Crystal  Space group  Method  Result
RbP15  P-1  r2SCAN+rVV10  electron occupation of the 4p subshell per rubidium atom 6.0; normalized first moment of the occupied Rb 4p projected density of states about the VBM -10.94 eV; electron occupation of the 3p subshell per phosphorus atom 3.4; normalized first moment of the occupied P 3p projected density of states about the VBM -3.84 eV
Ca2PuO4  Pbam  r2SCAN+U  electron occupation of the 6d subshell per plutonium atom 1.5; normalized first moment of the occupied Pu 6d projected density of states about the VBM -3.59 eV; electron occupation of the 5f subshell per plutonium atom 4.8; normalized first moment of the occupied Pu 5f projected density of states about the VBM -1.14 eV; electron occupation of the 2p subshell per oxygen atom 5.0; normalized first moment of the occupied O 2p projected density of states about the VBM -2.78 eV
TaW2Mo3  P4/mmm  r2SCAN meta-GGA  electron occupation of the 5d subshell per tantalum atom 3.9; DOS-weighted average of E − EF over occupied Ta 5d states -2.46 eV; electron occupation of the 5d subshell per tungsten atom 4.8; DOS-weighted average of E − EF over occupied W 5d states -2.93 eV; electron occupation of the 4d subshell per molybdenum atom 5.3; DOS-weighted average of E − EF over occupied Mo 4d states -2.71 eV
Tl3BS3  P2_1/m  r2SCAN meta-GGA  electron occupation of the 6s subshell per thallium atom 1.8; normalized first moment of the occupied Tl 6s projected density of states about the VBM -4.43 eV; electron occupation of the 6p subshell per thallium atom 0.9; electron occupation of the 2p subshell per boron atom 2.3; electron occupation of the 3p subshell per sulfur atom 4.5; normalized first moment of the occupied S 3p projected density of states about the VBM -2.42 eV
Yb3Cu6Sn5  Immm  r2SCAN meta-GGA  electron occupation of the 5d subshell per ytterbium atom 2.0; DOS-weighted average of E − EF over occupied Yb 5d states -3.69 eV; electron occupation of the 4f subshell per ytterbium atom 13.7; DOS-weighted average of E − EF over occupied Yb 4f states -0.29 eV; electron occupation of the 3d subshell per copper atom 9.7; DOS-weighted average of E − EF over occupied Cu 3d states -3.27 eV
CaGaAl  P-6m2  r2SCAN meta-GGA  electron occupation of the 4s subshell per gallium atom 1.2; DOS-weighted average of E − EF over occupied Ga 4s states -6.85 eV; electron occupation of the 4p subshell per gallium atom 2.8; DOS-weighted average of E − EF over occupied Ga 4p states -2.41 eV; electron occupation of the 3p subshell per aluminum atom 2.5; DOS-weighted average of E − EF over occupied Al 3p states -2.62 eV
Ru2TiSn  P4/mmm  r2SCAN meta-GGA  electron occupation of the 4d subshell per ruthenium atom 7.5; DOS-weighted average of E − EF over occupied Ru 4d states -2.98 eV; electron occupation of the 3d subshell per titanium atom 2.7; DOS-weighted average of E − EF over occupied Ti 3d states -2.96 eV; electron occupation of the 5s subshell per tin atom 1.2; DOS-weighted average of E − EF over occupied Sn 5s states -9.34 eV
GdPdSb2  P4/nmm  r2SCAN meta-GGA  electron occupation of the 5s subshell per antimony atom 1.6; DOS-weighted average of E − EF over occupied Sb 5s states -9.57 eV; electron occupation of the 5p subshell per antimony atom 3.4; DOS-weighted average of E − EF over occupied Sb 5p states -3.11 eV
Pb2OsO6  P2_1/c  r2SCAN meta-GGA  electron occupation of the 2p subshell per oxygen atom 4.8; DOS-weighted average of E − EF over occupied O 2p states -3.57 eV
Cu2ScTe3  C2/m  r2SCAN+rVV10  electron occupation of the 5p subshell per tellurium atom 4.6; DOS-weighted average of E − EF over occupied Te 5p states -2.67 eV
Nd3WO6(BO3)  P6_3  r2SCAN meta-GGA  electron occupation of the 2p subshell per oxygen atom 4.9; normalized first moment of the occupied O 2p projected density of states about the VBM -1.99 eV
LaMg2PtIn  I4mm  r2SCAN meta-GGA  electron occupation of the 5s subshell per indium atom 1.4; DOS-weighted average of E − EF over occupied In 5s states -5.61 eV; electron occupation of the 5p subshell per indium atom 2.8; DOS-weighted average of E − EF over occupied In 5p states -1.88 eV
KSrB12  Fm-3m  r2SCAN meta-GGA  electron occupation of the 3p subshell per potassium atom 6.0; DOS-weighted average of E − EF over occupied K 3p states -12.71 eV; electron occupation of the 2p subshell per boron atom 2.5; DOS-weighted average of E − EF over occupied B 2p states -3.66 eV
BaHo2CuO5  Pnma  r2SCAN+U  electron occupation of the 2p subshell per oxygen atom 5.1; normalized first moment of the occupied O 2p projected density of states about the VBM -1.95 eV
Y11Al2Ge8  I4/mmm  r2SCAN meta-GGA  electron occupation of the 4p subshell per germanium atom 3.1; DOS-weighted average of E − EF over occupied Ge 4p states -2.21 eV
Ag3ZnIn  P-1  r2SCAN meta-GGA  electron occupation of the 4d subshell per silver atom 9.8; DOS-weighted average of E − EF over occupied Ag 4d states -5.25 eV; electron occupation of the 3d subshell per zinc atom 10; DOS-weighted average of E − EF over occupied Zn 3d states -7.94 eV; electron occupation of the 5s subshell per indium atom 1.4; DOS-weighted average of E − EF over occupied In 5s states -6.00 eV
SrEuCl2F2  P4mm  r2SCAN meta-GGA  electron occupation of the 5d subshell per europium atom 0.8; normalized first moment of the occupied Eu 5d projected density of states about the VBM -6.90 eV; electron occupation of the 4f subshell per europium atom 7.0; normalized first moment of the occupied Eu 4f projected density of states about the VBM -0.10 eV; electron occupation of the 3p subshell per chlorine atom 5.6; normalized first moment of the occupied Cl 3p projected density of states about the VBM -5.76 eV
Am3O4Br  Cmcm  r2SCAN meta-GGA  electron occupation of the 6d subshell per americium atom 1.2; normalized first moment of the occupied Am 6d projected density of states about the VBM -4.34 eV; electron occupation of the 5f subshell per americium atom 6.3; normalized first moment of the occupied Am 5f projected density of states about the VBM -0.74 eV; electron occupation of the 2p subshell per oxygen atom 4.7; normalized first moment of the occupied O 2p projected density of states about the VBM -3.90 eV
NiTeSe2  R-3m  r2SCAN meta-GGA  electron occupation of the 3d subshell per nickel atom 8.6; DOS-weighted average of E − EF over occupied Ni 3d states -2.50 eV; electron occupation of the 5s subshell per tellurium atom 2.0; DOS-weighted average of E − EF over occupied Te 5s states -11.06 eV; electron occupation of the 5p subshell per tellurium atom 3.8; DOS-weighted average of E − EF over occupied Te 5p states -2.79 eV
YCo3GeB  P6/mmm  r2SCAN meta-GGA  electron occupation of the 4d subshell per yttrium atom 2.2; DOS-weighted average of E − EF over occupied Y 4d states -2.71 eV; electron occupation of the 3d subshell per cobalt atom 7.9; DOS-weighted average of E − EF over occupied Co 3d states -1.80 eV; electron occupation of the 4s subshell per germanium atom 1.3; DOS-weighted average of E − EF over occupied Ge 4s states -9.59 eV
C10H4CuN5O2  P-1  r2SCAN+rVV10  electron occupation of the 3d subshell per copper atom 9.6; normalized first moment of the occupied Cu 3d projected density of states about the VBM -1.07 eV; electron occupation of the 2p subshell per carbon atom 2.3; normalized first moment of the occupied C 2p projected density of states about the VBM -6.25 eV; electron occupation of the 2p subshell per oxygen atom 4.6; normalized first moment of the occupied O 2p projected density of states about the VBM -4.64 eV
CaTi2O4  Pnma  r2SCAN+U  electron occupation of the 3d subshell per titanium atom 2.2; normalized first moment of the occupied Ti 3d projected density of states about the VBM -3.47 eV; electron occupation of the 2p subshell per oxygen atom 5.1; normalized first moment of the occupied O 2p projected density of states about the VBM -4.95 eV
ZrNbHgC  P-3m1  r2SCAN meta-GGA  electron occupation of the 2p subshell per carbon atom 3.2; DOS-weighted average of E − EF over occupied C 2p states -3.79 eV
BaPdAl3  I4mm  r2SCAN meta-GGA  electron occupation of the 5p subshell per barium atom 5.9; DOS-weighted average of E − EF over occupied Ba 5p states -13.14 eV; electron occupation of the 4d subshell per palladium atom 9.4; DOS-weighted average of E − EF over occupied Pd 4d states -3.34 eV; electron occupation of the 3p subshell per aluminum atom 2.3; DOS-weighted average of E − EF over occupied Al 3p states -2.55 eV
BaCoSn3  I4mm  r2SCAN meta-GGA  electron occupation of the 5p subshell per barium atom 5.9; DOS-weighted average of E − EF over occupied Ba 5p states -13.53 eV; electron occupation of the 3d subshell per cobalt atom 8.1; DOS-weighted average of E − EF over occupied Co 3d states -1.35 eV; electron occupation of the 5s subshell per tin atom 1.6; DOS-weighted average of E − EF over occupied Sn 5s states -7.11 eV
HgMn(SCN)4  I-4  r2SCAN meta-GGA  electron occupation of the 2p subshell per nitrogen atom 3.8; normalized first moment of the occupied N 2p projected density of states about the VBM -4.00 eV; electron occupation of the 3p subshell per sulfur atom 4.3; normalized first moment of the occupied S 3p projected density of states about the VBM -2.58 eV
ScZrFeCo  P4mm  r2SCAN meta-GGA  electron occupation of the 3d subshell per scandium atom 1.9; DOS-weighted average of E − EF over occupied Sc 3d states -1.76 eV; electron occupation of the 4d subshell per zirconium atom 3.3; DOS-weighted average of E − EF over occupied Zr 4d states -2.24 eV; electron occupation of the 3d subshell per iron atom 7.0; DOS-weighted average of E − EF over occupied Fe 3d states -1.48 eV
GdRh2B2C  I4/mmm  r2SCAN meta-GGA  electron occupation of the 2p subshell per boron atom 2.4; DOS-weighted average of E − EF over occupied B 2p states -4.49 eV; electron occupation of the 2p subshell per carbon atom 3.3; DOS-weighted average of E − EF over occupied C 2p states -4.21 eV
LiSr2Ge3  Fmmm  r2SCAN meta-GGA  electron occupation of the 4s subshell per germanium atom 1.5; DOS-weighted average of E − EF over occupied Ge 4s states -8.51 eV; electron occupation of the 4p subshell per germanium atom 3.5; DOS-weighted average of E − EF over occupied Ge 4p states -2.40 eV
Cu2MgO4  Fd-3m  r2SCAN meta-GGA  electron occupation of the 3d subshell per copper atom 8.9; normalized first moment of the occupied Cu 3d projected density of states about the VBM -3.58 eV; electron occupation of the 2p subshell per oxygen atom 5.2; normalized first moment of the occupied O 2p projected density of states about the VBM -3.04 eV
La3Ag5Al6  Pmmn  r2SCAN meta-GGA  electron occupation of the 5d subshell per lanthanum atom 2.4; DOS-weighted average of E − EF over occupied La 5d states -2.20 eV; electron occupation of the 4f subshell per lanthanum atom 0.1; DOS-weighted average of E − EF over occupied La 4f states -1.74 eV; electron occupation of the 4d subshell per silver atom 9.7; DOS-weighted average of E − EF over occupied Ag 4d states -5.41 eV
Ba8Se3S4  C2/m  r2SCAN+rVV10  electron occupation of the 5p subshell per barium atom 6.0; DOS-weighted average of E − EF over occupied Ba 5p states -14.54 eV; electron occupation of the 4p subshell per selenium atom 5.5; DOS-weighted average of E − EF over occupied Se 4p states -3.56 eV; electron occupation of the 3p subshell per sulfur atom 5.5; DOS-weighted average of E − EF over occupied S 3p states -3.70 eV